{"compound": "L21 MnCo2Al", "method": "HISS", "remark": "doubtful", "lowest optical phonon at the zone centre (negative if imaginary) [cm⁻¹]": 187.3}